## free pair of neutral argon and yttrium atoms, lowest electronic state found, head-on collision, by centre-of-mass energy
scalar-relativistic Hartree-Fock results
remark: not checked against measurements
distance of closest approach r_0 at E = 1000 eV: 0.547 Å
distance of closest approach r_0 at E = 3000 eV: 0.3738 Å